When the reaction CHNH2* → NH2* + CH* on Co(0001) is calculated with rev-vdW-DF2, the dTS(C-N), breaking bond is 1.96 Å, the absolute value of the transition-state imaginary frequency, frozen slab is 392 cm⁻¹, the net adsorbate charge at the transition state from Bader analysis is -0.58 e and the change in forward activation energy on including zero-point energy is -0.08 eV. When the reaction CH3C(C)(CH3)NH2* → CH3C(C)CH3* + NH2* on Rh(111) is calculated with rev-vdW-DF2, the dTS(C-N), breaking bond is 2.56 Å, the absolute value of the transition-state imaginary frequency, frozen slab is 202 cm⁻¹, the net adsorbate charge at the transition state from Bader analysis is -0.32 e and the change in forward activation energy on including zero-point energy is -0.17 eV.